First-principles data

With DD-r2SCAN, we obtain for the complex formed by a W dopant on a Hf site and an Y dopant on a Zr site in ordered Hf$_{0.5}$Zr$_{0.5}$O$_{2}$ [Pc] (chemically ordered alloy, most stable configuration at every charge state) (remark: not checked against measurements) an ε(1+/0) − E$_{v}$ of 3.46 eV, a rate of change with pressure of E$_{T}$ − E$_{V}$ for the (+1/0) level of 0 meV/GPa and a pressure coefficient of the (+1/0) transition level relative to the conduction band, as depth below the CBM of 13 meV/GPa.